With PBEsol, we obtain for the (001) face of Ni2Al5 [C2/c, #15] (6.6 Å slab) a density of states within about 0.2 eV of the Fermi energy of 0.429 states/eV per atom.
Calculations on the (10-10) face of Ti2Pt3Cu3 [R32, #155] (6.1 Å slab) with HSE06 yield a density of states within about 0.2 eV of the Fermi energy of 0.459 states/eV per atom.
Calculations on a (001) film of NiAu (t ≈ 14 Å, outermost Au atoms replaced with Pd) with HSE06 yield a density of states within about 0.2 eV of the Fermi energy of 0.254 states/eV per atom, a spin polarization around the Fermi energy of -24.30 % and a highest spin moment of any atom of 1.050 μ_B.
Calculations on the (001) face of LaRhIn2 [Cmcm, #63] (11.9 Å slab) with optB88-vdW yield a density of states within about 0.2 eV of the Fermi energy of 0.654 states/eV per atom.
Calculations on the (11-20) surface of BaMgPdAl [R3m] (11.2 Å film) with r²SCAN yield a density of states within about 0.2 eV of the Fermi energy of 0.721 states/eV per atom.
Calculations on the (110) face of AgIn5 [P4/mmm, #123] (4.6 Å slab) with r2SCAN+rVV10 yield a density of states within about 0.2 eV of the Fermi energy of 0.596 states/eV per atom.
Calculations on the (001) surface of Au6Ag5Cu [Immm] (18.2 Å film) with LDA yield a density of states within about 0.2 eV of the Fermi energy of 0.300 states/eV per atom.
With BEEF-vdW, we obtain for the (100) face of CaCu2P2 [P4/nmm, #129] (4.0 Å slab) a density of states within about 0.2 eV of the Fermi energy of 0.440 states/eV per atom.
Calculations on the (11-20) face of MgYAu2Zn2 [P-3m1, #164] (6.7 Å slab) with HSE06 yield a density of states within about 0.2 eV of the Fermi energy of 0.543 states/eV per atom.
With HSE06, we obtain for the (001) face of In2GaSb3 [C2/m, #12] (16.8 Å slab) a density of states within about 0.2 eV of the Fermi energy of 0.399 states/eV per atom.
Calculations on the (11-20) face of Mo2CoNiSi2 [R3m, #160] (3.9 Å slab) with HSE12s yield a density of states within about 0.2 eV of the Fermi energy of 0.538 states/eV per atom.
Calculations on the (100) face of ZrAg2 [I4/mmm, #139] (8.8 Å slab) with WC yield a density of states within about 0.2 eV of the Fermi energy of 0.760 states/eV per atom.
With r²SCAN, we obtain for a (110) film of Ta8Rh (t ≈ 14 Å, outermost Ta atoms replaced with Nb) a density of states within about 0.2 eV of the Fermi energy of 0.915 states/eV per atom.
With PBEsol, we obtain for the (11-20) face of Ru3Rh3Co [R3m, #160] (4.0 Å slab) a density of states within about 0.2 eV of the Fermi energy of 1.459 states/eV per atom, a spin polarization around the Fermi energy of -3.23 % and a highest spin moment of any atom of 1.932 μ_B.
Calculations on the (110) face of TaRh4Al5 [P4/mmm, #123] (4.2 Å slab) with optB88-vdW (remark: doubtful) yield a density of states within about 0.2 eV of the Fermi energy of 0.503 states/eV per atom.
Calculations on the (001) face of Nb10Mo [C2/m, #12] (6.2 Å slab) with r²SCAN yield a density of states within about 0.2 eV of the Fermi energy of 1.077 states/eV per atom.